monoclinic GaTe(20-1)/rhombohedral RbLuS2(10-14) was studied in r²SCAN+rVV10 with HSE06 band edges, where its valence offset (film less substrate) equals 0.18 eV and its conduction offset (film less substrate) equals -1.40 eV.